According to HISS, PtTa<sub>5</sub>(100) (C2/m) (19.3 Å thick film) has a calculated band gap E<sub>g</sub> of 0.00 eV.

According to HSE12, a nanosheet of Ga<sub>5</sub>InSe<sub>2</sub>S<sub>4</sub> (Cm) (1L) has a calculated band gap E<sub>g</sub> of 3.32 eV.

At the HISS level, V<sub>2</sub>TiC<sub>2</sub>(010) (Immm) (8.0 Å thick film) shows a calculated band gap E<sub>g</sub> of 0.00 eV.

According to r2SCAN, TiY<sub>8</sub>(101) (I4/mmm) (8.8 Å thick film) has a calculated band gap E<sub>g</sub> of 0.00 eV.